Computed values

When the reaction Ru(chd)(CO)2* + H2 → Ru(chd)(CO)(H2)* + CO on methylated amorphous SiO2 (a model of SiOCH), with 2.8 Si-CH3 and 1.4 OH per nm², carrying the product of Ru(chd)(CO)3 → Ru(chd)(CO)2* + CO (cell footprint 1.45 nm²) is calculated with optB88-vdW//r2SCAN+rVV10 (remark: not checked against measurements; an approximate top, which may be no true saddle; an unconfirmed saddle; one patch of a glass that a learned potential made; the slab may have a lower form), the activation barrier relative to the adsorbed state is 1.44 eV and the transition-state energy referenced to the reactants at infinite separation is 1.31 eV. When Os on Hf's site in monoclinic HfO2 (space group P21/c) (net spin 2 μB at charge 0 and 1 μB at charge -1) is calculated with HISS (remark: the host also self-traps holes; such values missed their lab check), the vertical emission energy for radiative hole capture at charge state -1 is 3.15 eV and the vertical optical transition energy for hole ionization at q = 0 is 5.01 eV. We ran LC-ωPBE-D3(BJ)/SMD//B3LYP-D4 on Si–N bond cleavage by aqueous OH⁻ in the silicon nitride cluster model Si(NH₂)₂(OH)-NH₂ (extra explicit waters: 3, etchant: 1 M, mechanism: associative) (remark: this method missed its lab check) and found that its ΔG(separated reactants → product complex) at 25 °C is -36.8 kJ/mol. We ran scalar-relativistic ωB97M-V on a pair of neutral Si and Cd atoms in vacuum (lowest potential curve found, separated-atom asymptote set to zero) (remark: not checked against measurements) and found that its E_int at R = 1.1 Å is 68.25 eV, its E_int at R = 1.2 Å is 44.35 eV, its E_int at R = 1.3 Å is 29.36 eV, its E_int at R = 1.4 Å is 19.63 eV, its E_int at R = 1.5 Å is 13.12 eV and its E_int at R = 1.6 Å is 8.663 eV. We ran DD-RSH-CAM on an interstitial aluminum atom in alpha-Ga₂O₃ and found that its nearest-neighbour Al–O distance, charge state +3 is 1.88 angstrom. We ran DFT-r2SCAN on a complex of an interstitial carbon atom and substitutional boron in Si (charge 0, C2v symmetry, local vibrational mode: the 4th highest of 4) and found that its harmonic isotope shift ν(¹³C) − ν(¹²C) for substitution of the defect C atom is -3.0 cm-1 and its change in harmonic wavenumber when the defect's boron-11 atom is replaced by boron-10 is 4.9 cm-1. We ran ωB97M-V//ωB97X-D3(BJ) on gaseous SiH3(CF3) (name: (trifluoromethyl)silane) and found that its rms radius of the hole orbital for vertical ionization is 1.6 angstrom. When yttrium and cerium co-doped monoclinic Hf₀.₅Zr₀.₅O₂ (P21/c) on 6.25% and 3.12% of cation sites respectively, with 1.56% of O sites vacant for charge compensation (relaxed lattice parameters and positions (zero stress), one Zr₁₅Hf₁₄Y₂CeO₆₃ SQS, no configurational averaging) is calculated with r2SCAN+rVV10, the mean Z* of Y is 3.90 e, the mean Z* of Hf is 5.15 e, the mean Z* of Zr is 5.24 e, the mean Z* of Ce is 5.33 e and the mean Z* of O is -2.60 e. We ran rev-vdW-DF2 on SiH3 adsorbed on Ni-terminated δ-Ni2Si(100) (axes b < a < c) precovered with 1.9 (EtCp) per nm² (1.57 nm² of surface per periodic cell) and found that its closest Si(ads)–Ni(surf) contact is 2.27 angstrom, its closest H(ads)–Ni(surf) contact is 1.62 angstrom and its maximum Si–H bond distance in the adsorbate is 1.67 angstrom. We ran ωB97M-V/SMD//B3LYP-D4 on the fourth intermediate in the aqueous cleavage of the Si-O bond of Si(NH2)3-OSiH3 (a cluster model of silicon oxynitride) by water (3 further explicit waters, in pure water, associative path; at this point: adduct) and found that its Si-O WBO (bond to leaving group) is 0.55, its IAO partial charge of the central Si is 1.75 e and its charge of the departing O atom in the intrinsic atomic orbital basis is -1.04 e. We ran DFT-r2SCAN on Pt on Ga's site in zinc-blende GaAs (space group F-43m) (charge -1) (remark: rough, as its electronic state depends on the k-points) and found that its Pt displacement from the ideal lattice site is 0.03 angstrom. When an In atom (bonded to 6 O at 2.10 to 2.59 Å) in a-InGaZnO₄ model prepared by cooling at 3 K/ps (pristine, quenched model 1) is calculated with LAK on r2SCAN geometries (remark: such values missed their lab check, which had only other elements; a learned potential made the glass), the quadrupole coupling constant C_Q of ¹¹⁵In is -258 MHz. When the etch step F2(g) → F (on a further Si) + F (on its neighbour Ge and the site's own Ge), with the surface's Ge-Ge (the named bond) parted (the first reaction of F2 near the Ge-Ge back bond of (*Ge)2(*SiH)GeH) on Si0.5Ge0.5(100)-(2×1), with one H on each dimer atom (1.22 nm² cell) is calculated with r2SCAN+rVV10 (remark: this method missed its lab check on barriers; another bond may react more easily; no saddle was found; one random arrangement of the alloy), the activation barrier from the start of the path is 0.00 eV. We ran r2SCAN+rVV10 on H2 adsorbed on a full inhibitor layer of ethanol (bound by EtOH + OH* → C2H5O* + H2O; 5.6 per nm²) on Cu₂O(100) surface bearing 5.6 bridging OH groups per nm², representing the native oxide of copper (cell footprint 1.43 nm²) and found that its change in the surface-normal dipole moment per cell on adsorption, positive if its positive end is on the vacuum side is 0.00 e Å, its ΔE_ZPE of adsorption is 0.03 eV and its ΔS_ads (harmonic, 250 °C, 1 bar) is -49 J/(mol K). When the gas-phase ion-pair formation e⁻ + ZnS → Zn⁺ + S⁻ + e⁻ is calculated with PBE0-D3(BJ)//ωB97X-D3(BJ) (remark: not checked against measurements), the thermodynamic threshold (T = 0 K) is 8.63 eV. When Ge1 Li1 (space group I4₁/amd) (structure optimized with r2SCAN) is calculated with LAK + Boltzmann transport with a constant relaxation time (remark: the same calculation in r2SCAN missed its lab check on Hall coefficients for a constant mean free path), the ordinary low-field Hall coefficient RH for B ∥ a at 295 K (negative for electrons) is 7.56 ×10⁻¹⁰ m³/C, the ordinary weak-field Hall coefficient at 295 K with the field along the c axis (negative for electron-like carriers) is 2.38 ×10⁻¹⁰ m³/C and the ordinary RH at 295 K (low-field limit, directional average, negative if electron-like) is 5.83 ×10⁻¹⁰ m³/C.